SnBiSbTe<sub>4</sub>, atomically thin sheet, biaxially strained in plane by -3% / PBE0@PBE / calculated electronic band gap: 1.48 eV
MgCo3V4O12 [C2/m] / PBE+U / lattice parameter a: 10.40 Å / b: 7.428 Å / lattice constant c: 7.385 Å / angle β between the conventional lattice vectors a and c: 134.4 °
PbMg<sub>4</sub>S<sub>5</sub> [I4/mmm] / GGA-PBEsol / formation energy from the elements: -1.20 eV/atom
TaN [P6<sub>3</sub>/mmc] / r²SCAN (remark: without LO-TO splitting) / highest-frequency Γ mode without LO–TO splitting: 681 cm^-1
TaSi<sub>2</sub> [P6/mmm] / r²SCAN (remark: doubtful) / mean density of states in a window of roughly ±0.2 eV centred on E<sub>F</sub>: 0.378 states/eV per atom / average v<sub>F</sub>: 9.518 10⁵ m/s
ordered Mg<sub>0.5</sub>Zn<sub>0.5</sub>Si<sub>0.5</sub>Ge<sub>0.5</sub>O<sub>3</sub> [R3], (0001)-plane biaxial strain: +3%, cell clamped out of plane / r²SCAN (remark: doubtful) / hole conductivity effective mass (directional harmonic mean): 3.390 m_0
InGa2AlSe4 [P3m1], -2% biaxial strain in the (0001) plane / LDA / electron band mass: 0.45 m_0
GeSb<sub>2</sub>S<sub>4</sub> [I-4m2], at 3 gigapascals / PET-OMAD-S (machine-learned potential) / atomic volume: 21.4 Å3/atom